First-principles data

CaPb2WO6 [C2/m] | r2SCAN (remark: doubtful: the cell and its end members may not have kept one structure) | ΔH_mix relative to Ca3WO6 (C2/m) and Pb3WO6 (C2/m): -43.89 meV atom⁻¹